According to DFT (LDA), the (110) facet of L21 TiFe$_2$Ga (6.1-Å-thick slab) has a magnetic moment of 0.38 μB per atom.
According to HSE06+D3(BJ), an ultrathin sheet of monoclinic Mo2 S3 Te3 W1 [Cm] (number of layers: 1) has a calculated band gap of 1.56 eV.
According to DFT-PBEsol, monoclinic Mg4 Ni1 Pt1 S8 [C2/m] has a volume per atom of 19.1 Å3/atom.
According to N12-SX, monoclinic Ag1 Cu1 Li10 O8 [C2/m] has a lowest photon energy hν with α ≥ 10 μm⁻¹ of 3.497 eV, an optical reflectivity at a wavelength of 589 nm of 11.88 %, a real part of the complex refractive index at 589 nm of 2.052, an Im(ñ) at 589 nm of 0.000, a real part of the complex refractive index at 193 nm of 1.301 and an Im(ñ) at 193 nm of 0.882.
According to DFT (r2SCAN), rhombohedral Fe1 Mn2 Ni3 Pd3 [R32] (remark: not the ground state) has a volume per atom of 13.1 Å3/atom.
According to DFT-PBEsol, trigonal Nb2 Ta6 Ti1 [P-3m1] (remark: without LO-TO splitting) has a top zone-centre optical mode of 200 cm^-1.
At the SevenNet-0 (machine-learned potential) level, Ti4C3Ge [P63/mmc] shows a formation energy from the elements of -0.92 eV/atom.
According to vdW-DF-cx, a neutral O interstitial in SrN6 [Fddd] (56-atom cell, N-rich) (remark: doubtful: it includes the strain energy of another functional's geometry) has a formation enthalpy of 0.62 eV.
According to hybrid DFT (HSE06), the (010) facet of orthorhombic B2 C1 Y1 [Pbam] (13.6-Å-thick slab) has a mean density of states in a window of roughly ±0.2 eV centred on E$_F$ of 0.162 states/eV per atom.
At the DFT (r2SCAN) level, a neutral missing Sn atom (VSn) in trigonal Ba3 O9 Pb1 Sn2 [P-3m1] (pure-element reservoirs, 30-atom supercell) shows a formation enthalpy of 12.30 eV.
According to hybrid DFT (HSE06), the (100) facet of orthorhombic Cd1 Hg2 S3 [Imm2] (12.4-Å-thick slab) has a calculated band gap of 1.56 eV.
According to DFT (LDA), a S dopant on an O site (SO) (site 1 of 3) in monoclinic Ir1 O5 Y1 [C2/c] (sublattice concentration 1/20) (remark: doubtful: it includes the strain energy of another functional's geometry) has a substitution energy E$_{sub}$ of 1.81 eV.
According to DFT-PBEsol, tetragonal C5 Hf1 Ti4 [I4/m] has a calculated band gap of 0.00 eV.
At the EAM (force field) level, the (110) surface of PtNiCu3 [Imm2] (4.2 Å film) shows a surface energy of 1.96 J m-2.
According to r2SCAN+D3(BJ), a Sb dopant on a S site ($\mathrm{Sb_{S}}$) (site 1 of 6) in trigonal S3 Se1 V1 W1 [P3m1] (sublattice concentration 1/18) has a unit cell dimension a of 3.209 Å, a c-axis lattice parameter of 25.05 Å, a mean dopant–neighbour distance over the 3 closest atoms of 2.770 Å and a change in average atomic volume of 1.684 %.
According to MACE-MPA-0 (machine-learned potential), orthorhombic Nb1 Si6 Ti2 [C222] has a minimum optical phonon frequency ω$_{min}$ at the Γ point (imaginary modes negative) of 164.2 cm^-1.
At the DFT (r2SCAN) level, a neutral missing Pd atom (VPd) (4-fold site) in trigonal Ge2 Pd6 S1 [P31m] (27-atom host supercell) shows a mean density of states in a window of roughly ±0.4 eV centred on E$_F$ of 0.391 states/eV per atom.
At the hybrid DFT (HSE06) level, monoclinic Mg3 Mo1 N4 [C2/m] shows a calculated band gap of 2.95 eV.
According to DFT (r2SCAN), an As dopant on a Te site (AsTe) in cubic Be3 Te4 Zn1 [P-43m] (sublattice concentration 1/32) has a unit cell dimension a of 5.758 Å, a mean dopant–neighbour distance over the 4 closest atoms of 2.277 Å and a change in average atomic volume of -0.916 %.
According to r2SCAN+D3(BJ), an ultrathin sheet of monoclinic Hf2 S3 Se1 [Pm] (number of layers: 1) has a cleaving energy of 0.33 J m-2.
According to DFT (r2SCAN), V4FeGe3 [C2/c] has a mean density of states in a window of roughly ±0.4 eV centred on E$_F$ of 0.704 states/eV per atom, a spin polarisation of the electronic states near the Fermi level of -3.23 % and a largest on-site spin moment of 2.738 Bohr magnetons.
At the vdW-DF-C09 level, tetragonal Al3 Cu1 Ni1 Pt3 [I4mm] shows a mean density of states in a window of roughly ±0.4 eV centred on E$_F$ of 0.449 states/eV per atom.
According to DFT (LDA), trigonal Al3 Ga5 Se7 Te1 [P3m1] has a formation energy from the elements of -0.55 eV/atom.
At the vdW-DF-C09 level, a neutral missing Pt atom (VPt) (site 1 of 3) in rhombohedral Pd3 Pt5 [R-3m] (palladium-rich, 32 atoms/cell) (remark: doubtful: it includes the strain energy of another functional's geometry) shows a formation enthalpy of 1.77 eV.